First-principles data

Calculations on tetragonal NbPd3(001)/trigonal Pr2O2S(01-11) with r2SCAN+rVV10 (remark: this method failed a lab check: work of separation) yield an interfacial work of separation of 2.26 J/m². With r2SCAN+rVV10, we obtain for cubic CdSe(111)A/rhombohedral Bi2Se3(0001) an interfacial work of separation of 0.378 J/m² and a shortest nearest-neighbour distance across the interface of 3.01 Å. With r2SCAN+rVV10, we obtain for Fm-3m TmN(100) on P42/mnm SnO2(100) an interfacial work of separation of 0.959 J/m², a shortest nearest-neighbour distance across the interface of 2.36 Å and an interface dipole (ID) of -2.11 eV. Calculations on orthorhombic Ru2Si(001)/cubic TiN(100) with r2SCAN+rVV10 yield an interfacial work of separation of 2.32 J/m², a shortest nearest-neighbour distance across the interface of 1.82 Å and a ΔΦ (Ru2Si relative to TiN) of 1.91 eV.